With PBEsol, we obtain for the band of the C-H stretch of CH bonded to two C and Hf (4 modes per cell) at the reacting site after the step O-H* + Hf(MeCp)2Me(OMe) → O-Hf(MeCp)Me(OMe)* + MeCpH on OH-terminated α-cristobalite SiO2(101) with 4.9 single Si-OH groups per nm² (slab model with a cell area of 1.6 nm²) (remark: not checked against measurements; the product may have lower forms; rough, from few k-points) an infrared intensity per cell, sum of the two in-plane polarizations of 15 km/mol.